DFT results

At the diffusion Monte Carlo on cohesion (with LDA's fixed nodes, against r2SCAN+rVV10) level, tetragonal Ca4SbPO (I4mm) shows a DMC correction to E_coh of -0.47 eV atom⁻¹.
According to hybrid DFT (HSE06), CdCl2-type CdBr2 has a computed band gap Eg of 4.03 eV. As measured, CdBr2 (R-3m) has a band gap of 4.5 eV.
At the DFT (r2SCAN) level, monoclinic CrFeP2 (P2_1/m) (non-spin-polarized) shows a ΔEf of -0.36 eV atom⁻¹.
At the hybrid DFT (HSE06) level, NaFeO2 (Pna21) shows a computed band gap Eg of 4.65 eV.